Calculated properties

Compound; System; Theory; Remark; log10 of the site-normalized net reaction rate in s⁻¹ at 150 °C, with competing channels neglected; log10 of the site-normalized net reaction rate in s⁻¹ at 250 °C, with competing channels neglected; log10 of the site-normalized net reaction rate in s⁻¹ at 350 °C, with competing channels neglected
bare (100) face of TiN; "reaction ZnEt2 → ZnEt* + Et* (ZnEt2 = diethylzinc) at a full inhibitor layer of aniline (bound by aniline → C6H6N* + ½ H2; 4.5 per nm²), A = 1.78 nm², P = 10 Pa"; transition-state theory on r2SCAN+rVV10; "not checked against measurements; the product can fall back, so it assumes a further step that takes 1 s; with estimated vibrations"; -26.8; -24.2; -22.5
clean Ru(0001) surface; "reaction HfCp2Me2 → C12H15Hf* + H* (by C-H scission; HfCp2Me2 = bis(cyclopentadienyl)dimethylhafnium) at a full inhibitor layer of trimethoxy(propyl)silane (bound by Si(nPr)(OMe)3 → SiC6H15O3* + ½ H2; 1.9 per nm²), A = 1.57 nm², P = 10 Pa"; transition-state theory on optB88-vdW//r2SCAN+rVV10; "not checked against measurements; an unconfirmed saddle; assumes that the H is carried off; the inhibitors move aside, over an unknown barrier; with estimated vibrations"; -9.9; -8.7; -7.8